Calculated properties

crystal; case; functional; remark; result
bilayer-stepped 4H-SiC(0001), otherwise H-saturated; "reaction NH2* → NH* + H* (decomposition of an adsorbed fragment; the group's H moves to a surface C atom that is two bonds from its site) at two neighbouring atoms of a step's edge (C-NH2 and bare C), in-plane supercell area 2.62 nm²"; r2SCAN+rVV10; the reference surface relaxed to a lower form; length of the new H-C bond in the product 1.10 Å
amorphous Si3N4 with 4.3 NH2 and 4.3 NH per nm²; reaction N-H* + BuCCH → N-(BuCCH·H)* (BuCCH = 1-hexyne), 1.16 nm² cell; r2SCAN+rVV10; "its edge-sharing tetrahedra may be unusually reactive; one patch of a glass that a learned potential made; the slab has a lower form"; "length of the new H-C bond in the product 1.08 Å; length of the new C-N bond in the product 1.39 Å"
amorphous Al2O3 with 7.2 OH/nm²; reaction O-H* + Ru(PhEt)(Et-chd) → O-Ru(PhEt)(Et-chd·H)* (Ru(PhEt)(Et-chd) = (1-ethyl-1,4-cyclohexadiene)(ethylbenzene)ruthenium), in-plane cell area 1.11 nm²; r2SCAN+rVV10; "one patch of a glass that a learned potential made; the slab has a lower form"; "length of the new H-C bond in the product 1.09 Å; length of the new Ru-O bond in the product 2.18 Å"
disordered RuO2 layer on Ru(0001), with 3.8 OH per nm² (a model of ruthenium's native oxide); reaction O-H* + Ru(tmm)(CO)3 → O-Ru(CO)3(tmm·H)* (Ru(tmm)(CO)3 = tricarbonyl(trimethylenemethane)ruthenium), in-plane cell area 1.57 nm²; r2SCAN+rVV10; one patch of a glass that a learned potential made; "length of the new H-C bond in the product 1.09 Å; length of the new Ru-O bond in the product 2.11 Å"
amorphous TiO2 with 4.1 OH/nm²; reaction O-H* + Mo(PhEt)2 → O-Mo(PhEt)(PhEt·H)* (Mo(PhEt)2 = bis(ethylbenzene)molybdenum), in-plane cell area 1.46 nm²; r2SCAN+rVV10; "a structure isn't fully relaxed; one patch of a glass that a learned potential made"; "length of the new H-C bond in the product 1.09 Å; length of the new Mo-O bond in the product 2.07 Å"